DFT results

At the r²SCAN+rVV10 level, monoclinic ordered SnTe$_{0.25}$S$_{0.75}$ [Pm] shows a net magnetic moment μ of 0.00 μB/atom. According to r2SCAN, double perovskite Ba$_{2}$LuNbO$_{6}$ has an optical dielectric constant calculated with r2SCAN of 4.54. According to r2SCAN, rhombohedral HfZn$_{3}$Ga$_{3}$ (10$\bar{1}$1) [R$\bar{3}$m] has a γ$_{surf}$ of 1.28 J/m². According to r2SCAN, Ba8V7O22 [R-3m] has a theoretical energy gap of 0.25 eV. At the r²SCAN+DMFT at 600 K with a fixed double counting, paramagnetic level, BaNi8As4 [I4/m] shows a charge gap of the paramagnetic DMFT solution of 0.0 eV, a DFT+DMFT mass enhancement factor of 1.38, a γ$_{DMFT}$ per f.u. of 26.4 mJ/(mol K²), a largest equal-time local moment ⟨m_z²⟩^(1/2) from dynamical mean-field theory (DMFT) of 0.99 μ_B and a maximum persistent local magnetic moment along one axis in the paramagnetic state (DMFT) of 0.07 μ_B. At the r2SCAN level, beta-antimony trioxide (110) shows a γ$_{surf}$ of 0.12 J/m². According to r²SCAN+rVV10, monoclinic InTeS (10$\bar{2}$) [P2$_{1}$/c] has an ionisation energy of 6.18 eV. At the r²SCAN+U level, triclinic MgV$_{4}$O$_{10}$ [P$\bar{1}$] shows a shear modulus G of 27 GPa and a Young's modulus E of 72 GPa.